First-principles data

compound, symmetry, case, functional, mean electron effective mass [m_e]
In3AlP3As, P3m1, -1.5% biaxial strain in the (0001) plane, DFT (PBEsol), 0.07